Computed values

According to r2SCAN meta-GGA, an added Sn atom in a-Ru50Ta50 (relaxed from the largest voids, mean over sites) (remark: a learned potential made the glass) has a Bader charge of Sn (at rest) of -0.04 e, a Bader volume of Sn (at rest) of 18.0 Å³, a magnetic moment of Sn (at rest) of 0.0 μB and a distance from Sn to its nearest atom (at rest) of 2.64 Å. At the LAK on r²SCAN geometries level, an In atom (bonded to 4 O; to 5 O without the defect; 2.14 Å from the defect) at an O vacancy (charge 0; the missing O was bonded to 4 In; nearest metals In at 1.7 Å, In at 2.1 Å, In at 2.2 Å, In at 2.4 Å and Ga at 3.4 Å) in amorphous In-Ga-Zn oxide (In:Ga:Zn = 3:1:2) (remark: such values missed their lab check, which had only other elements; a learned potential made the glass; includes a lasting rearrangement of the glass) shows a quadrupole coupling C_Q of ¹¹⁵In of 188 MHz. At the r2SCAN meta-GGA level, the As_N–V_N complex in rock-salt ZrN (in the lowest form on its migration path) (remark: a rival form or path lies close; not checked against measurements) shows a lowest principal value of the elastic dipole (positive if it expands the crystal) of 21.6 eV, a middle principal value of the elastic dipole (positive if it expands the crystal) of 27.0 eV and a highest principal value of the elastic dipole (positive if it expands the crystal) of 27.0 eV. At the HSE06+D3(BJ)//r²SCAN+rVV10 level, Cu_6 cluster on Si(110):H with each top-layer Si atom bonded to one H (lowest form found, unreacted with the surface) (remark: the same calculation in r2SCAN+rVV10 missed its lab check; a larger cell may hold a lower, longer shape; rests on an intact structure that is metastable against reacting with the surface) shows a binding energy per atom against isolated adatoms (positive if bound) of 0.84 eV, a binding energy per atom against free atoms (positive if bound) of 2.13 eV and an energy to split into adsorbed clusters of 4 and 2 atoms of 1.47 eV. According to LAK on r²SCAN geometries, an H atom (of a hydroxyl; nearest O at 0.983 and 1.86 Å; its O has Ga at 1.95 Å (which has 4 O), In at 2.31 Å (5 O), In at 2.37 Å (5 O)) at interstitial H (charge +1; as a hydroxyl; nearest metals Ga at 2.4 Å, Ga at 2.6 Å, In at 2.7 Å, In at 2.8 Å and In at 2.8 Å) in a-InGaZnO4 (remark: such values missed their lab check, which had only other elements; a learned potential made the glass) has a quadrupole coupling C_Q of ²H of 0.238 MHz and a field-gradient asymmetry η of 0.01. According to HSE06-D3(BJ)//r²SCAN+rVV10, the reaction O-H* + Ru(dmpd)2 → O-Ru(dmpd)* + Hdmpd (Ru(dmpd)2 = bis(2,4-dimethylpentadienyl)ruthenium) at a full inhibitor layer of (dimethylamino)trimethylsilane (bound by SiMe3(NMe2) + H* → SiC3H9* + C2H7N; 0.7 per nm²) on methylated a-SiO2 slab modeling SiOCH, bearing 2.8 Si-CH3 groups and 1.4 OH groups per nm² (1.45 nm² cell) (remark: not checked against measurements; one patch of a glass that a learned potential made; the slab may have a lower form) has a transition-state energy (relative to the separated reactants) of 1.04 eV, an activation barrier (from the adsorbed state) of 1.79 eV, a shift of the transition-state energy by the inhibitor (inhibited less uninhibited surface, each at its best site) of 0.69 eV, a reaction energy (from the separated reactants to the adsorbed products) of 0.38 eV and a reaction energy (from the separated reactants to the separated products) of 1.21 eV. At the PBE0-D3(BJ)//ωB97X-D3(BJ) level, the gas-phase dissociative ionization e⁻ + Hdmae → dmae⁺ (rearranged) + H + 2 e⁻ (parent molecule: 2-dimethylaminoethanol, dmae: 2-dimethylaminoethoxyl radical) shows a thermochemical threshold energy at 0 K of 9.23 eV. According to PBEsol on HSE06 geometries, a vacancy of Al next to a vacancy of N in wurtzite AlN (space group P63mc) (charge +1, spin 1/2, about C1 symmetry, nucleus: N with 3 Al at 1.79 to 1.82 Å, 3.4 Å from the atom with the most spin) (remark: the sign means little, as η is near 1) has a quadrupole coupling eQVzz/h of ¹⁴N of -0.42 MHz. At the r²SCAN ΔSCF on r²SCAN+rVV10 geometries level, a surface O atom (bonded to 2 Hf, and to Si of the adsorbate; 0.1 Å above the adsorbate-free surface's top heavy atom) beside reacted Si2H6 (split into SiH3 (on O) and SiH3 (on Hf)) on bare, unpassivated (-111) surface of the monoclinic polymorph of HfO2 (coverage 0.76 per nm²) (remark: its lab check passed, but had no case like this; other products may be lower) shows a core-level O 1s binding energy (from the vacuum level of the adsorbate-free surface, calibrated to one measured line) of 536.64 eV, a core-level O 1s binding-energy shift (relative to the substrate's own line) of 1.16 eV, an initial-state part of the O 1s shift (relative to the substrate's own line) of 0.42 eV and a final-state (screening) part of the O 1s shift (relative to the substrate's own line) of 0.74 eV. At the r²SCAN+rVV10 level, butanal adsorbed on 4H-SiC(0001), with one OH on each top Si atom (coverage 1.02 per nm², intact) (remark: an idealized termination) shows a deformation energy of the surface of 0.14 eV, a deformation energy of the adsorbate of 0.01 eV, an interaction energy of the deformed adsorbate and surface of -0.64 eV and a nonlocal dispersion term of the adsorption energy of -0.30 eV. At the ωB97M-V//ωB97X-D3(BJ) (ωB97X-V for some structures) level, the homogeneous gas reaction in which WCl6 and BH3 swap ligands to yield WHCl5 and BH2Cl (remark: not checked against measurements; one step's saddle wasn't found in DFT) shows a transition-state enthalpy at 298 K (relative to the separated reactants, singlet path, step 1 of 2) of 17.6 kJ/mol. At the rev-vdW-DF2 level, the band of the C-C stretch of CH bonded to two C and Hf (mixed with the C-C stretch of CH bonded to two C; bend of CH bonded to two C and Hf; the 3rd highest in wavenumber of 4 such; one mode per cell) at the reacting site after the step O-H* + Hf(MeCp)2Me(OMe) → O-Hf(MeCp)2(OMe)* + CH4 on hydroxylated α-Al2O3(0001) (15.3 bridging OH/nm²) (1.4 nm² cell) (remark: the product may have lower forms) shows a mean length of the stretching bonds of 1.453 Å. At the detailed balance with unit sticking on optB88-vdW//rev-vdW-DF2 level, SiF4 on the (321) surface of molybdenum (remark: the same calculation in rev-vdW-DF2 missed its lab check on binding energies) shows a log10 of the desorption rate constant in s⁻¹ (200 °C) of 11.5, a log10 of the desorption rate constant in s⁻¹ (300 °C) of 12.0 and a log10 of the desorption rate constant in s⁻¹ (400 °C) of 12.3. At the r²SCAN+rVV10 level, tetragonal (P42/nmc) Hf0.5Zr0.5O2 with Al on 6.25% of the cation sites, compensating vacancies on 1.56% of the O sites and uncompensated vacancies on 3.12% of the O sites (stress-free, one quasi-random Hf15Zr15Al2O61 cell) shows an effective coordination number of O of 3.1 and a mean bond length of O of 2.104 Å. At the rev-vdW-DF2 level, CH3C(CH3)O on Al-terminated γ-TiAl(110) shows a shortest bond from adsorbate C to surface Al of 2.08 Å, a shortest bond from adsorbate O to surface Al of 1.94 Å, a shortest bond from adsorbate O to surface Ti of 2.15 Å, a C-C bond length within the adsorbate of 1.51 Å and a C-O bond length within the adsorbate of 1.55 Å. According to r2SCAN meta-GGA, W substituting for Pt at the (111) coherent twin boundary in Pt (space group Fm-3m) (remark: this method missed its lab check; the reference site may not be converged) has a change in the fault energy per 1% of sites (estimated for a dilute random solution) of -3.3 mJ/m². At the r²SCAN+rVV10 level, HF adsorbate on bixbyite Y2O3(111) bearing 3.1 bridging F per nm² from fluorination (coverage 0.52 per nm², intact) (remark: not checked against measurements; at best metastable, as a reacted form is lower in r2SCAN+rVV10) shows an adsorption energy (negative if bound) of -1.13 eV. At the r²SCAN+rVV10 level, Sc in place of Al paired with Sc in place of Al at the 180° domain wall on (21-30) in wurtzite AlN (an IDB* with a kink every 2½ cells, whose step moves those kinks, charge 0, defect at (0.333, 0.667, 0) and (-0.333, 0.333, 0.5) of the non-polar parent's cell, one defect per 82 Å² of wall) (remark: not checked against measurements) shows a binding energy to the wall (positive if they attract) of 0.015 eV and a size of its energy difference between the two domains of 0.000 eV. At the DFT-LDA level, an H-stacked WS2-on-MoS2 bilayer in metal-over-metal (AbA CbC) registry (sites lettered from the bottom, anions in capitals, strained to a common lattice) (remark: not checked against measurements) shows a valence band maximum relative to the vacuum above of -5.612 eV and a conduction band minimum relative to the vacuum above of -4.292 eV. At the rev-vdW-DF2 level, NH3 adlayer on the Cu(111) surface (0.9 nm² cell) (remark: at best metastable in rev-vdW-DF2) shows a work function (5.5 per nm²) of 2.62 eV and a mean Bader charge per adsorbate (5.5 per nm²) of -0.03 e. According to RPBE on rescaled PBEsol geometries, (110) cleavage with Pd replacing Fe atoms at the fracture plane in Fe (space group Im-3m) (4.55 Pd per nm² or 1 per 4 primitive cells of the plane, neutral cell, cut between atomic planes 1.97 Å apart) (remark: not checked against measurements) has a relaxed work of separation (both faces together) of 3.86 J/m². At the r²SCAN-D4//PBE0-D3(BJ) level, the gas-phase reaction SiCl3(NCO) → SiCl3 + NCO (remark: not checked against measurements) shows a bond dissociation enthalpy at 298 K of 469.4 kJ/mol. According to optB88-vdW//rev-vdW-DF2, NO adsorbed on (0001)-oriented Ru precovered with ethylbenzene at 1.3 × 10¹⁴ molecules/cm² (1.59 nm² cell, PhEt: ethylbenzene) (remark: the same calculation in rev-vdW-DF2 missed its lab check on clean surfaces) has an adsorption energy (negative if bound) of -2.88 eV. At the r²SCAN+rVV10 level, the reaction O-H* + butanal → O-(butanal·H)* on W native oxide, modeled as a-WO3 with 4.1 OH/nm² (1.46 nm² cell) (remark: one patch of a glass that a learned potential made) shows a length of the new H-O bond in the product of 0.99 Å and a length of the new C-O bond in the product of 1.47 Å.